DFT results

With RPBE//rev-vdW-DF2, we obtain for the formation of RhCl(CO)* and CO* from RhCl(CO)2* on the (111) facet of Rh already carrying 7.9 CO* per nm² (1.01 nm² cell) (remark: any barrier to entering the layer is left out) a transition-state energy relative to the gas-phase reactant of 0.45 eV.
Calculations on NH3* dissociation to NH2* and H* on the Mo(110) surface at a Cp precoverage of 1.7 nm⁻² (1.75 nm² cell) with RPBE//rev-vdW-DF2 (remark: any barrier to entering the layer is left out) yield a transition-state energy relative to the gas-phase reactant of 0.58 eV.
Calculations on the reaction Ru(cymene)(tmm)* → Ru(cyclo[C(CH(CH3)2)CHCHC(CH2)CHCH])(tmm)* + H* on Ru(0001) precovered with 10.1 H per nm² (1.59 nm² cell, cymene: p-cymene, tmm: trimethylenemethane) with RPBE//rev-vdW-DF2 (remark: the search may have missed a lower arrangement of the layer; any barrier to entering the layer is left out) yield a transition-state energy relative to the gas-phase reactant of 1.76 eV.
Calculations on SiCl2I2* → SiClI2* + Cl* on C49 TiSi2(021) (Si-terminated, a < c < b setting) with RPBE//rev-vdW-DF2 (remark: a lower path, on which other bonds change too, may exist) yield a transition-state energy relative to the gas-phase reactant of 1.03 eV.
With rev-vdW-DF2, we obtain for *SiBr2I2 → *SiBrI2 + *Br on t-MoSi2(112) (tetragonal phase, Si-terminated) (remark: this method missed its lab check; the barrier may be far too high, as the path may not begin at the reactant's lowest pose; the saddle is mainly another motion than the bond's breaking) a transition-state energy relative to the gas-phase reactant of -0.49 eV.
Calculations on the elementary step N2* → 2 N* on Al3Sc(111) with mixed Al/Sc termination with RPBE//rev-vdW-DF2 yield a transition-state energy relative to the gas-phase reactant of 0.78 eV.
Calculations on the conversion of the SiCl3OC(CH3)(CHC(CH3)(O)) adsorbate to acetylacetonate and SiCl3 adspecies at the Si-terminated (011) surface of the MnP-type phase of RhSi (unit cell with b < a < c) (acac: acetylacetonate) with rev-vdW-DF2 (remark: this method missed its lab check) yield a transition-state energy relative to the gas-phase reactant of -0.49 eV.
With optB88-vdW//rev-vdW-DF2, we obtain for AlH2Cl(a) → AlHCl(a) + H(a) on the Ir(111) facet (remark: the same calculation in rev-vdW-DF2 missed its lab check) a transition-state energy relative to the gas-phase reactant of -3.80 eV.
With RPBE//rev-vdW-DF2, we obtain for the reaction Ti(N(CH3)2)3(Cp)* → Ti(cyclo[CCHCHCHCH])(N(CH3)2)3* + H* on Al-terminated γ-TiAl(110) (remark: may include the slab's own magnetism) a transition-state energy relative to the gas-phase reactant of 2.25 eV.
With r²SCAN+rVV10//rev-vdW-DF2, we obtain for the reaction CO* → C* + O* on Al-terminated θ-CuAl2(001) precovered with 10.9 O per nm² (1.46 nm² cell) (remark: the same calculation in rev-vdW-DF2 missed its lab check on clean surfaces' barriers; the layer has a lower arrangement that the search missed; the saddle has no imaginary mode on a rigid slab; the surface itself rearranges; the layer rearranges into a higher form than its reference, and a lower one may exist; may include a further rebuilding of the surface; any barrier to entering the layer is left out; the saddle is mainly another motion than the bond's breaking) a transition-state energy relative to the gas-phase reactant of -0.98 eV.
With RPBE//rev-vdW-DF2, we obtain for the reaction HCl* → Cl* + H* on Ni/Si-terminated NiSi(111) precovered with 3.5 Cl per nm² (1.16 nm² cell) a transition-state energy relative to the gas-phase reactant of 0.60 eV and a ΔE_TS relative to the clean surface (gas-phase reference for both) of 0.42 eV.